1. monoclinic TeAsBr (P2_1/m, No. 11): r2SCAN+D3(BJ) bulk modulus 23 GPa
2. hexagonal Nb-Mn-Pd compound Nb2Mn3Pd (P6_3/mmc, No. 194): PBEsol bulk modulus 254 GPa
3. trigonal titanium tin platinum selenide TiSnPtSe6 (P3m1, No. 156), +1% [1-100] uniaxial strain: r2SCAN+D3(BJ) reflectance at 589 nm 44.83 %, refractive index at 589 nm 3.789, extinction coefficient at 589 nm 2.130, refractive index at 193 nm 2.283, extinction coefficient at 193 nm 2.000
4. orthorhombic Al4NAs3 (Amm2, No. 38), at p = 4 GPa: r2SCAN calculated band gap 0.00 eV